{"formula": "monoclinic Sc3Hf2ZrN6", "sg": "C2/m", "xc": "PET-OMat-S (machine-learned potential)", "bulk modulus B [GPa]": 219}
{"formula": "monoclinic ordered GeSe0.25Te0.5S0.25", "sg": "Cm", "xc": "PET-MAD-S 1.6 (machine-learned potential)", "bulk modulus B [GPa]": 23}
{"formula": "monoclinic ordered MgSe0.5S2.5", "sg": "C2/c", "xc": "PET-OMat-S (machine-learned potential)", "bulk modulus B [GPa]": 39}
{"formula": "orthorhombic In2MnTeO8", "sg": "Cmmm", "xc": "PBEsol", "bulk modulus B [GPa]": 173}